DFT results

crystal & space group & method & position of the strongest Raman peak [1/cm] & Raman peak area percent (strongest line) & scattering efficiency of the most intense Raman band [×10⁻⁹ per cm per sr] & summed Raman efficiency ΣS_i (all peaks) [×10⁻⁹ per cm per sr] & average ion-clamped dielectric constant & lab value \\
\hline
S3 Se1 W2 & Pm & r2SCAN+rVV10 and r2SCAN & 264 & 25 & 980 & 3900 & 10.97 & - \\
Cu2MgSiSe4 & I-42m & r2SCAN & 214 & 49 & 4800 & 9700 & 7.19 & - \\
ZnAlAsS & R3m & r2SCAN & 226 & 32 & 200 & 640 & 6.76 & - \\
B2 C6 Ca1 & Fmm2 & r2SCAN & 1400 & 34 & 30000 & 87000 & 10.13 & - \\
ABW-type CsAlSiO$_4$ & - & r2SCAN & 220 & 23 & 12 & 50 & 2.51 & - \\
Ga1 O6 Sm3 & Cmc2$_1$ & r2SCAN & 637 & 12 & 42 & 340 & 3.97 & - \\
indium(I) tetrafluoroborate (InBF$_4$) & Pnma & r2SCAN & 762 & 64 & 21 & 33 & 2.49 & - \\
K1 Sb2 & C2/m & r2SCAN+rVV10 and r2SCAN & 136 & 49 & 92000 & 190000 & 13.24 & - \\
Lu2ZrO5 & Cmcm & r2SCAN & 581 & 17 & 61 & 350 & 3.71 & - \\
zinc-blende indium phosphide & F$\bar{4}$3m & r2SCAN+rVV10 and r2SCAN & 300 & 100 & 900 & 900 & 9.62 & electronic permittivity 9.61 (zincblende, from oscillator fit, infrared reflectance) \\
Ca4O(PO4)2 & P21 & r2SCAN & 957 & 10 & 14 & 140 & 2.82 & - \\
C$_2$H$_6$N$_4$O$_4$PRb & Fdd2 & r2SCAN+rVV10 and r2SCAN & 3359 & 17 & 69 & 410 & 2.55 & - \\